PBEsol run on TaW₃C₂N₂ [Pmm2] finished: unit cell dimension a = 2.906 Å, b-axis lattice constant = 5.663 Å, unit-cell parameter c = 5.023 Å, volumetric mass density = 15.76 g cm⁻³, mean NN distance = 2.183 Å, minimum first-shell coordination distance d_min of N = 2.177 Å
SevenNet-0 (machine-learned potential) run on GeSn₂C₂ [R3m] (remark: doubtful: it includes the strain energy of another functional's geometry) finished: formation energy per atom = 1.0 eV per atom
MACE-MPA-0+D3(BJ) (machine-learned potential) run on SrSnO3 [Pm-3m], on the lattice of SrTiO3 (remark: without LO-TO splitting) finished: highest phonon wavenumber at q = 0 (without LO–TO splitting) = 886 1/cm
PBEsol run on SnSi₅Ge₆ [Pmm2], +1.5% uniaxial strain along [010], other dimensions held finished: mean NN distance = 2.433 Å, minimum first-shell coordination distance d_min of Ge = 2.409 Å, maximum distance from Ge to its first-shell neighbors = 2.630 Å
PBEsol run on PtNi₅Si₃ [Amm2], +1.2% biaxial strain in the (001) plane finished: electronic density of states near the Fermi level (within about 0.2 eV) = 0.268 states/eV per atom, E_strain = 2.341 meV atom⁻¹, mean in-plane stress σ∥ (positive = tensile) = 2.803 GPa
PET-OMAD-S (machine-learned potential) run on MgAgCu [Imma] (remark: without LO-TO splitting) finished: highest phonon wavenumber at q = 0 (without LO–TO splitting) = 285 1/cm
PBEsol run on CdSnO₃ [C2/m] finished: minimum first-shell coordination distance d_min of Sn = 1.968 Å, maximum distance from Sn to its first-shell neighbors = 2.218 Å
PBE run on ordered Ga₀.₆Al₀.₄N [I4̄m2], +1.5% uniaxial strain along [001], other dimensions held finished: direction-averaged hole mass mh (harmonic mean) = 0.490 m_e, E_strain = 1.960 meV atom⁻¹, uniaxial tensile stress (negative in compression) = 3.855 GPa